Calculated properties

| Formula | System | Theory | Remark | Free-surface segregation energy from an interstitial site in bulk Cu (negative if bound), solute on the Cu fracture surface [eV] |
|---|---|---|---|---|
| H at the coincidence boundary between Cu (111) and hexagonal wurtzite AlN (000-1) terminated by N | interfacial solute density of one atom per 0.72 nm², 13:9 surface cells in coincidence at 13.9°, AlN side strained by -2.2% and -2.2% | r2SCAN | not checked against measurements; an idealized interface, with no sites tried inside the AlN; the cell's two interfaces act on each other across the thin layer; the fracture surfaces are metastable; the conductor would break within itself first | -0.71 |